First-principles data

| formula | system | functional | remark | result |
|---|---|---|---|---|
| Ge(001)-(2×1), bare except at the reaction site | reaction CH3* + H* → CH4(g) (recombinative desorption) at facing atoms of two dimer rows (Ge-CH3 and Ge-H), 2.56 nm² cell | transition-state theory on rev-vdW-DF2//r2SCAN+rVV10 | r2SCAN+rVV10 missed its lab check on barriers | log10 of k in 1/s for the activated step at a temperature of 300 °C -1.7; log10 of k in 1/s for the activated step at a temperature of 400 °C 0.5; log10 of k in 1/s for the activated step at a temperature of 500 °C 2.1 |
| otherwise clean Si(001)-2×1 | reaction SiH2Cl* → SiHCl* + H* (decomposition of an adsorbed fragment; the group's H moves to a surface Si atom that is three or more bonds from its site, and its Si atom bonds to a surface Si atom that is two bonds from its site) at the two atoms of one dimer (Si-SiH2Cl and Si-Cl), 2.36 nm² cell | transition-state theory on r2SCAN+rVV10 | this method missed its lab check on barriers; a bare dimer is flat rather than buckled in some state; a spin crossing wasn't calculated; may be too high, as neighbouring dimers tilt alike at a saddle; the reference surface relaxed to a lower form | log10 of k in 1/s for the activated step at a temperature of 400 °C 6.1; log10 of k in 1/s for the activated step at a temperature of 600 °C 7.6 |
| chlorinated α-Al2O3(0001), with 5.1 terminal Cl and 5.1 bridging OH per nm² | reaction O-H* + Ti(OiPr)4 → O-Ti(OiPr)3* + iPrOH (first ligand exchange), 1.37 nm² cell | transition-state theory on rev-vdW-DF2//r2SCAN+rVV10 | r2SCAN+rVV10 missed its lab check on barriers; a higher saddle may lie on the way; a lower path may exist; the saddle covers only a later part of the step | lg(k/s⁻¹), intermediate → TS, at 100 °C -32.2; lg(k/s⁻¹), intermediate → TS, at 200 °C -22.5; lg(k/s⁻¹), intermediate → TS, at 300 °C -16.2; lg(k/s⁻¹), intermediate → TS, at 400 °C -11.8 |
| otherwise adsorbate-free GaAs(110) slab with an applied in-plane strain of −3.0% | reaction H* + H* → H2(g) (recombinative desorption) at two bonded surface atoms (Ga-H and As-H), 1.27 nm² cell | transition-state theory on ωB97M-V//r2SCAN+rVV10 | r2SCAN+rVV10 missed its lab check on barriers; a higher saddle may lie on the way | log10 of k in 1/s for the activated step at a temperature of 400 °C 1.7; log10 of k in 1/s for the activated step at a temperature of 550 °C 3.8; log10 of k in 1/s for the activated step at a temperature of 700 °C 5.2 |
| α-cristobalite SiO2(101) with 4.9 single silanols per nm² | reaction OH* + AcOH → OAc* + H2O (surface group's replacement), 1.63 nm² cell | transition-state theory on HSE06-D3(BJ)//r2SCAN+rVV10 | not checked against measurements | base-10 log of the elementary-step rate constant, in s⁻¹, from the adsorbed initial state at 300 °C 1.1; base-10 log of the elementary-step rate constant, in s⁻¹, from the adsorbed initial state at 400 °C 2.8 |
| otherwise H-saturated 3C-SiC(001)-2×1 slab | reaction CH3* + H* → CH4(g) (recombinative desorption) at the two atoms of one dimer (Si-CH3 and Si-H), 1.52 nm² cell | transition-state theory on RPBE//r2SCAN+rVV10 | r2SCAN+rVV10 missed its lab check on barriers; a higher saddle may lie on the way; other bonds change too | log10 of k in 1/s for the activated step at a temperature of 1100 °C 1.9; log10 of k in 1/s for the activated step at a temperature of 1350 °C 3.8; log10 of k in 1/s for the activated step at a temperature of 1600 °C 5.2 |
| α-AlF3(01-12) with one extra AlF3 formula unit | ligand transfer F* + AlCl3 → Cl* + AlFCl2, which hands Cl to the added Al atom (originally bonded to 5 F), 1.92 nm² cell | transition-state theory on RPBE//r2SCAN+rVV10 | r2SCAN+rVV10 missed its lab check on barriers; a higher saddle may lie on the way; a lower path may exist; the barrier may be largely the molecule's release from another site; this method's largest rise lies between other states | log10 of the kinetic constant in s⁻¹ for the adsorbed molecule passing over the barrier at 150 °C 2.5; log10 of the kinetic constant in s⁻¹ for the adsorbed molecule passing over the barrier at 250 °C 4.7; log10 of the kinetic constant in s⁻¹ for the adsorbed molecule passing over the barrier at 350 °C 6.2 |
| uncovered Ta(110) surface | reaction ZnEt* → Zn* + Et* (further dissociation; following ZnEt2 → ZnEt* + Et*; the grafted Zn is bonded to three Ta of the surface), 1.23 nm² cell | transition-state theory on r2SCAN+rVV10 | not checked against measurements | log10 of k in 1/s for the activated step at a temperature of 100 °C 8.4; log10 of k in 1/s for the activated step at a temperature of 200 °C 9.2; log10 of k in 1/s for the activated step at a temperature of 300 °C 9.7; log10 of k in 1/s for the activated step at a temperature of 400 °C 10.0 |
| amorphous InGaZnO4 with an areal OH density of 6.9 groups/nm² | reaction O-H* + O-SiHCl2* → (O)2SiHCl* + HCl (later ligand exchange; following O-H* + SiHCl3 → O-SiHCl2* + HCl; the grafted Si is bonded to one O of the surface), 1.16 nm² cell | transition-state theory on HSE06-D3(BJ)//r2SCAN+rVV10 | r2SCAN+rVV10 missed its lab check on barriers; may be largely strain; one patch of a glass that a learned potential made | log10 of k in 1/s for the activated step at a temperature of 100 °C 3.2; log10 of k in 1/s for the activated step at a temperature of 200 °C 5.0; log10 of k in 1/s for the activated step at a temperature of 300 °C 6.1; log10 of k in 1/s for the activated step at a temperature of 400 °C 7.0 |
| β-Si3N4(0001) with 6.0 NH2 and 6.0 NH per nm² | etch step (*N)2(*NH)Si(NH2) + HF(g) + HF(g) → (*N)2(*NH)SiF + HF(g) + NH3(g) (HF replacing NH2, with a second HF as the proton's relay), 1.50 nm² cell | transition-state theory on RPBE//r2SCAN+rVV10 | r2SCAN+rVV10 missed its lab check on barriers; a higher saddle may lie on the way; the saddle covers only a later part of the step | log10 of the kinetic constant in s⁻¹ for the adsorbed molecule passing over the barrier at 25 °C -10.3; log10 of the kinetic constant in s⁻¹ for the adsorbed molecule passing over the barrier at 250 °C -0.4; log10 of the kinetic constant in s⁻¹ for the adsorbed molecule passing over the barrier at 600 °C 4.9 |
| H-terminated Si0.5Ge0.5(100)-(2×1) with one H per dimer atom | etch step (*Si)Ge(OH)3 + H2O(g) + H2O(g) → *SiH + Ge(OH)4(g) + H2O(g) (H2O breaking the last Ge-Si back bond, with a second H2O as the proton's relay; once the site has reacted with 2 H2O), at the Ge that starts bonded to O at 1.78, O at 1.79, O at 1.80 and Si at 2.40 Å, whose 2.40 Å bond breaks, 1.22 nm² cell | transition-state theory on rev-vdW-DF2//r2SCAN+rVV10 | r2SCAN+rVV10 missed its lab check on barriers; one random arrangement of the alloy; the relay never takes the proton | log base 10 of the per-second reaction rate constant of the adsorbed species at 25 °C -20.9; log base 10 of the per-second reaction rate constant of the adsorbed species at 250 °C -6.7; log base 10 of the per-second reaction rate constant of the adsorbed species at 600 °C 0.8 |
| fivefold site of GaF3(01-12) | ligand transfer F* + GeCl4 → Cl* + GeFCl3, which hands Cl to a top Ga atom (originally bonded to 5 F), 2.01 nm² cell | transition-state theory on r2SCAN+rVV10 | this method missed its lab check on barriers; the products lie above the transition state | log10 of the kinetic constant in s⁻¹ for the adsorbed molecule passing over the barrier at 150 °C 9.7; log10 of the kinetic constant in s⁻¹ for the adsorbed molecule passing over the barrier at 250 °C 10.1; log10 of the kinetic constant in s⁻¹ for the adsorbed molecule passing over the barrier at 350 °C 10.4 |
| WO3(001) (monoclinic phase, bare surface) | etch step *OH + *OH → *O + H2O(g) (H2O forming from OH and a neighbouring OH; once the site has reacted with 2 HBr), 1.08 nm² cell | transition-state theory on RPBE//r2SCAN+rVV10 | not checked against measurements; the initial surface may have a lower form | log10 of the rate constant of the barrier-crossing step at 25 °C, with k in s⁻¹ -1.9; log10 of the rate constant of the barrier-crossing step at 250 °C, with k in s⁻¹ 4.6; log10 of the rate constant of the barrier-crossing step at 600 °C, with k in s⁻¹ 8.1 |
| hydroxylated β-Ga2O3(010) with 5.8 terminal and 5.8 bridging OH/nm² | reaction O-In(acac)2* + H2O → O-In(OH)(acac)* + Hacac (co-reactant's ligand exchange; following O-H* + In(acac)3 → O-In(acac)2* + Hacac; the grafted In is bonded to one O and two OH of the surface), 1.37 nm² cell | transition-state theory on RPBE//r2SCAN+rVV10 | r2SCAN+rVV10 missed its lab check on barriers; a higher saddle may lie on the way; a lower path may exist; the barrier may be largely the molecule's release from another site; the reference surface relaxed to a lower form; this method's largest rise lies between other states | log10[k(300 °C)/s⁻¹], starting from the adsorbed state -0.4; log10[k(400 °C)/s⁻¹], starting from the adsorbed state 1.6 |
| amorphous Ta2O5 with an areal OH density of 4.7 groups/nm² | reaction O-H* + O-Ta(NtBu)(NEt2)2* → (O)2Ta(NtBu)(NEt2)* + HNEt2 (later ligand exchange; following O-H* + Ta(NtBu)(NEt2)3 → O-Ta(NtBu)(NEt2)2* + HNEt2; the grafted Ta is bonded to one O of the surface), 1.27 nm² cell | transition-state theory on HSE06-D3(BJ)//r2SCAN+rVV10 | r2SCAN+rVV10 missed its lab check on barriers; may be largely strain; one patch of a glass that a learned potential made; other bonds change too; the starting surface has a lower form | log10 of k in 1/s for the activated step at a temperature of 100 °C 6.0; log10 of k in 1/s for the activated step at a temperature of 200 °C 7.4; log10 of k in 1/s for the activated step at a temperature of 300 °C 8.3; log10 of k in 1/s for the activated step at a temperature of 400 °C 8.9 |